Computed values

We ran r²SCAN+U on BaLaNiNbO₆ [P2₁/m, #11] and found that its lowest optical vibration is 41 cm⁻¹.
When NaBi₃Se₅ [C2/m, #12] is calculated with r²SCAN+rVV10, the lowest optical vibration is 16 cm⁻¹ and the highest vibration at Γ, with the longitudinal shift is 246 cm⁻¹.
When Sc₃Pt₈In₁₉ [P6₃/mmc, #194] is calculated with r2SCAN, the lowest optical vibration is 27 cm⁻¹, the highest vibration at Γ, without the longitudinal shift is 202 cm⁻¹ and the frequency of Sc in step with its own copies is 139 cm⁻¹.
We ran r²SCAN+U on Ca₄CrTiV₂O₁₂ [P1̄, #2] and found that its lowest optical vibration is -72 cm⁻¹.
When CsSn₂I₅ [C2/m, #12] is calculated with r²SCAN+rVV10, the lowest optical vibration is 16 cm⁻¹, the highest vibration at Γ, with the longitudinal shift is 149 cm⁻¹ and the frequency of Cs in step with its own copies is 37 cm⁻¹.
When LiBiTe2 [I41/amd] is calculated with r²SCAN+rVV10, the lowest optical vibration is -51 cm⁻¹ and the highest vibration at Γ, with the longitudinal shift is 215 cm⁻¹.
When SiO₂ [Ia3̄d, #230] is calculated with r2SCAN, the lowest optical vibration is 67 cm⁻¹ and the width of negative permittivity between 770 and 1250 cm⁻¹ is 167 cm⁻¹.
When Bi₂Ge₃Te₆ [R3̄m, #166] is calculated with r²SCAN+rVV10, the lowest optical vibration is -72 cm⁻¹ and the highest vibration at Γ, with the longitudinal shift is 160 cm⁻¹.
When Ca₄CrRhV₂O₁₂ [P1̄, #2] is calculated with r²SCAN+U, the lowest optical vibration is 120 cm⁻¹.
When Pa₂BeB₁₀ [Pbam, #55] is calculated with r2SCAN, the lowest optical vibration is 82 cm⁻¹, the highest vibration at Γ, without the longitudinal shift is 1273 cm⁻¹ and the root-mean-square frequency of the vibrations is 645 cm⁻¹.
We ran r²SCAN+rVV10 on V₂WO₈ [Pmmn, #59] and found that its lowest optical vibration is 11 cm⁻¹ and its highest vibration at Γ, with the longitudinal shift is 1077 cm⁻¹.
When Sc₃C₄ [Immm, #71] is calculated with r2SCAN, the lowest optical vibration is 47 cm⁻¹, the highest vibration at Γ, without the longitudinal shift is 1566 cm⁻¹ and the root-mean-square frequency of the vibrations is 546 cm⁻¹.
We ran r²SCAN+rVV10 on TaV3O10 [P4/n] and found that its lowest optical vibration is 69 cm⁻¹ and its highest vibration at Γ, with the longitudinal shift is 1052 cm⁻¹.
We ran r2SCAN on Ba₃Sc₂IrO₉ [Immm, #71] and found that its lowest optical vibration is 87 cm⁻¹.
We ran r2SCAN on Gd₈W₇Mo₅O₄₈ [P1, #1] and found that its lowest optical vibration is 31 cm⁻¹.
When YMg₉ [R3̄m, #166] is calculated with r2SCAN, the lowest optical vibration is 35 cm⁻¹ and the frequency of Y in step with its own copies is 69 cm⁻¹.
We ran r2SCAN on garnet-type Na₃Sc₂V₃O₁₂ and found that its lowest optical vibration is 90 cm⁻¹ and its width of negative permittivity between 770 and 1250 cm⁻¹ is 154 cm⁻¹.
When V₇SbO₂₀ [P1, #1] is calculated with r²SCAN+rVV10, the lowest optical vibration is -50 cm⁻¹.
When WO₃ [I4̄3m, #217] is calculated with r2SCAN, the lowest optical vibration is -51 cm⁻¹.
We ran r²SCAN+rVV10 on PbGeTe2 [R3m] and found that its lowest optical vibration is 38 cm⁻¹ and its highest vibration at Γ, with the longitudinal shift is 154 cm⁻¹.
We ran r²SCAN+U on SrMn(CO₃)₂ [R32, #155] and found that its lowest optical vibration is 12 cm⁻¹.
When VBO₄ [C222₁, #20] is calculated with r2SCAN, the lowest optical vibration is -50 cm⁻¹.
When La₂Al₂TeSe₅ [Amm2, #38] is calculated with r²SCAN+D4, the lowest optical vibration is 50 cm⁻¹, the highest vibration at Γ, with the longitudinal shift is 352 cm⁻¹, the total width of the hyperbolic ranges is 197 cm⁻¹ and the lowest polar vibration is 50 cm⁻¹.
We ran r²SCAN+U on MgV₂O₄ [I4₁/a, #88] and found that its lowest optical vibration is 182 cm⁻¹.